DFT results

PBEsol run on HfTiZrSn [P4mm] (remark: doubtful: the cell is unstable against strain in DFT) finished: elastic constant C11 = 95.72 GPa, elastic constant C12 = 139.9 GPa, elastic constant C13 = 89.32 GPa, elastic constant C33 = 164.4 GPa, elastic constant C44 = 67.30 GPa
N12 run on In7As2Sb5 [R3m] (remark: doubtful: it includes the strain energy of another functional's geometry) finished: formation energy = -0.06 eV/atom